Simulation summary

With PBE, we obtain for the (110) surface of ZnTe [F-43m] (8.7 Å film) a specific surface energy of 0.24 J m⁻². In the lab, it shows a surface energy of 0.56 J/m² ((110) face, fracture energy, fracture experiments).
Calculations on the (10-10) surface of wurtzite AlP [P63mc] (6.6 Å film) with LDA yield a specific surface energy of 0.93 J m⁻².
Calculations on the (110) facet of HfTiGe2Si2 [No. 22] (4.3 Å thin film) with LDA (remark: doubtful: it includes the strain energy of another functional's geometry) yield a specific surface energy of 2.05 J m⁻².
Calculations on the (001) facet of ThRu2B2 [No. 70] (7.5 Å thin film) with PET-MAD-S 1.6 (machine-learned potential) yield a specific surface energy of 2.25 J m⁻².
With PET-OMat-S (machine-learned potential), we obtain for the (11-20) facet of MgAl2N2 [No. 166] (6.1 Å thin film) a specific surface energy of 1.73 J m⁻².
With PBEsol, we obtain for the (100) facet of PdNiSi2 [No. 4] (9.0 Å thin film) a specific surface energy of 1.12 J m⁻².
Calculations on the (10-10) facet of wurtzite cadmium telluride [No. 186] (11.9 Å thin film) with PET-OMAD-S (machine-learned potential) yield a specific surface energy of 0.23 J m⁻².
With LDA, we obtain for the (100) facet of PtNiAl2 [No. 31] (8.2 Å thin film) (remark: doubtful: it includes the strain energy of another functional's geometry) a specific surface energy of 2.10 J m⁻².